DFT results

formula	symmetry	system	functional	remark	surface energy [J/m2]
hexagonal lithium iodate	-	(10-10) facet, t_film = 9.4 Å	SCAN	doubtful: it includes the strain energy of another functional's geometry	0.53
La3ZnIn2 intermetallic	P-3m1	(10-10) facet, t_film = 9.4 Å	MACE-MPA-0 (machine-learned potential)	-	0.77
rubidium sodium cadmium oxide RbNaCdO2	C2/c	(001) facet, t_film = 9.6 Å	DFT (PBEsol)	-	0.46
BaCaSi	Pnma	(100) surface, 4.2 Å film	MACE-MPA-0 (machine-learned potential)	-	0.48
Ti4MoIr3 intermetallic	I4/mmm	(100) facet, t_film = 4.4 Å	PET-OMAD-S (machine-learned potential)	-	2.28
Pd8Al	I4/mmm	(001) surface, 3.9 Å film	vdW-DF	doubtful: it includes the strain energy of another functional's geometry	1.38
Sn2Si5C	Cm	(010) surface, 5.8 Å film	HSE06 hybrid DFT	doubtful: it includes the strain energy of another functional's geometry	1.19
Mg6AgAl	I4/mmm	(100) surface, 11.2 Å film	r2SCAN meta-GGA	-	0.81
Y3Pd	Pnma	(100) surface, 7.0 Å film	DFT-LDA	doubtful: it includes the strain energy of another functional's geometry	1.52
Nb2Si	I4/mcm	(101) surface, 7.8 Å film	r2SCAN+SOC	doubtful: it includes the strain energy of another functional's geometry	2.50
Sc2NiGa intermetallic	P4/mmm	(110) facet, t_film = 9.1 Å	r2SCAN+rVV10	-	1.58
BaCa2Mg intermetallic	P4/mmm	(110) facet, t_film = 8.3 Å	r2SCAN meta-GGA	-	0.43